{"compound": "Sr2OBr2", "space_group": "Ibam", "method": "SevenNet-l3i5+D3(BJ) (machine-learned potential)", "G_VRH [GPa]": 9.83, "E_VRH [GPa]": 26.96, "ω_max(Γ) of the simulation cell [cm^-1]": 469.8, "νH": 0.371, "polycrystalline longitudinal elastic wave velocity vl [km s⁻¹]": 3.352, "transverse acoustic velocity vT in polycrystalline form [km s⁻¹]": 1.516}
{"compound": "As1 Ca1 Na1 O4", "space_group": "I-4", "method": "LDA", "E_f [eV per atom]": -2.28}